- HgZn2S3 (Cc): r²SCAN high-frequency dielectric constant 6.39
- Li2Ti3(N3)N4 (R-3m): r2SCAN+D4 ρ 3.71 g cm⁻³, electronic DOS g(E_F) 0.19 per eV per atom
- Ga2O3 (P21): HSE06 calculated minimum direct band gap 4.06 eV [experimental value: Ga2O3 (β, C2/m): smallest direct gap 4.9 eV (ARPES)]
- CsC8 (P6/mmm): r²SCAN ξ_clean (r²SCAN) 2865 nm, λ_L (clean limit, r2SCAN) 60 nm, r2SCAN-calculated λ × mean-squared phonon energy 5111 meV², logarithmic average phonon frequency ω_log in r2SCAN 43.2 meV